First-principles data

compound, symmetry, functional, remark, result
KInSe2, P-3m1, DFT-r2SCAN, without LO-TO splitting, ω_max(Γ) 197 cm⁻¹
Al2PSb, "Pmc2_1, no. 26", PBEsol+D3(BJ), -, ΔH_f -0.23 eV/atom
BaCaO4Sr2, "P4/mmm, no. 123", DFT-PBEsol, -, transverse elastic wave velocity in the polycrystal 3.270 km s⁻¹; θ_D from elastic constants 418.8 K
BiGaF6, R-3, PET-MAD-S 1.6 (machine-learned potential), -, frequency of the lowest Γ-point optical mode (negative values denote imaginary frequencies) 98.80 cm⁻¹